{"compound": "monoclinic Sn3Cu2Au", "space_group": "No. 8", "system": "(001) in-plane biaxial strain of -0.75%", "method": "DFT-r2SCAN", "average DOS within approximately ±0.4 eV of the Fermi level [states/eV per atom]": 0.341, "elastic strain energy [meV/atom]": 0.909, "mean biaxial stress (tension positive) [GPa]": -0.943}
{"compound": "ZrHfO4", "space_group": "P-4m2", "system": "-1% biaxial strain in the (001) plane", "method": "DFT-PBE", "elastic strain energy [meV/atom]": 4.144, "mean biaxial stress (tension positive) [GPa]": -5.632}
{"compound": "rhombohedral AlInSc2O6", "space_group": "No. 146", "method": "MACE-MPA-0 (machine-learned potential)", "Hill-averaged shear modulus GH [GPa]": 83.52, "Young's modulus (Voigt–Reuss–Hill average) [GPa]": 215.8, "second-order elastic constant C11 [GPa]": 310.4, "second-order elastic constant C12 [GPa]": 144.1, "second-order elastic constant C13 [GPa]": 102.4, "second-order elastic constant C33 [GPa]": 256.6}
{"compound": "orthorhombic ordered GeS0.5Se0.5", "space_group": "No. 31", "system": "(010) in-plane biaxial strain of -1.2%", "method": "TASK", "remark": "doubtful", "directional harmonic mean hole mass ⟨1/mh*⟩⁻¹ [m0]": 0.254}
{"compound": "cubic BiFeSrPbO6", "space_group": "No. 216", "system": "4 GPa", "method": "optB86b-vdW", "magnetization M [μB per atom]": 0.29}
{"compound": "Ga3N3H2", "system": "nanosheet", "method": "HSE06@PBE", "calculated band gap [eV]": 1.75}
{"compound": "Pb2Mo3C3Sn2", "space_group": "P3m1", "method": "DFT-r2SCAN", "average DOS within approximately ±0.2 eV of the Fermi level [states/eV per atom]": 0.456}
{"compound": "rhombohedral InBAsSb", "space_group": "No. 160", "method": "MACE-MPA-0 (machine-learned potential)", "frequency of the lowest Γ-point optical mode (negative values denote imaginary frequencies) [cm^-1]": 57.98}
{"compound": "ZrSi3C4", "space_group": "P3m1", "method": "MACE-MPA-0 (machine-learned potential)", "average volume per atom [Å3/atom]": 11.9}
{"compound": "orthorhombic ReFeO3F2", "space_group": "No. 63", "method": "PBE+U", "highest spin magnetic moment among all atomic sites [μB]": 3.730}
{"compound": "fcc titanium", "method": "DFT-PBE", "average DOS within approximately ±0.4 eV of the Fermi level [states/eV per atom]": 1.686, "highest phonon frequency at q = 0 for the cell used in the calculation [cm^-1]": 221.5}
{"compound": "tetragonal ordered Ga0.5Al0.5As", "space_group": "No. 123", "method": "PET-OMat-S (machine-learned potential)", "Hill-averaged shear modulus GH [GPa]": 32.47, "Young's modulus (Voigt–Reuss–Hill average) [GPa]": 85.24, "second-order elastic constant C11 [GPa]": 117.1, "second-order elastic constant C12 [GPa]": 76.24, "second-order elastic constant C13 [GPa]": 34.37, "second-order elastic constant C33 [GPa]": 157.4}
{"compound": "cubic tetranickel nitride", "space_group": "No. 215", "system": "(001) in-plane biaxial strain of +2%", "method": "DFT (LDA)", "average volume per atom [Å3/atom]": 10.0}
{"compound": "Cd4S3Se", "space_group": "Amm2", "system": "+3% uniaxial strain along [010], other dimensions held", "method": "Stillinger-Weber (force field)", "elastic strain energy [meV/atom]": 7.653, "axial stress under uniaxial loading (tensile positive) [GPa]": 3.161}
{"compound": "TaTiSi2", "space_group": "Cmmm", "method": "PET-OMat-S (machine-learned potential)", "frequency of the lowest Γ-point optical mode (negative values denote imaginary frequencies) [cm^-1]": -31.81}
{"compound": "Pb2BiAsO6", "space_group": "P4/mmm", "method": "DFT-HSE06", "calculated band gap [eV]": 0.00}